alpha-beryllium monoxide, Mg_Be, -2 charge state, 1 × 10²⁰ defects per cm³, excluding scattering by free carriers, isotropic average
functional: PBEsol (partly with r²SCAN force constants) + T-matrix and Boltzmann transport
remark: the same calculation in r2SCAN missed its lab check on dopants that give free carriers; the defect's scattering is probably a little low
lattice thermal conductivity at 300 K with a boundary scattering length of 20 nm: 34.0 W m⁻¹ K⁻¹
lattice thermal conductivity at 300 K with a boundary scattering length of 100 nm: 57.7 W m⁻¹ K⁻¹
lattice thermal conductivity at 300 K with a boundary scattering length of 1000 nm: 76.8 W m⁻¹ K⁻¹

wurtzite GaN in P63mc, Gd on Ga's site, neutral, averaged over directions
functional: HSE06 (partly with r²SCAN force constants) + T-matrix and Boltzmann transport
remark: the same calculation in r2SCAN missed its lab check; from a small supercell, whose images affect the defect strongly
phononic thermal conductivity at 300 K with 1 × 10¹⁷ defects per cubic centimeter: 237 W m⁻¹ K⁻¹
phononic thermal conductivity at 300 K with 1 × 10¹⁸ defects per cubic centimeter: 228 W m⁻¹ K⁻¹
phononic thermal conductivity at 300 K with 1 × 10¹⁹ defects per cubic centimetre: 186 W m⁻¹ K⁻¹
300 K lattice thermal conductivity at a defect density of 1E20 cm-3: 98.5 W m⁻¹ K⁻¹
lattice part of the thermal conductivity at 300 K with 1 × 10²¹ defects per cm³: 32.1 W m⁻¹ K⁻¹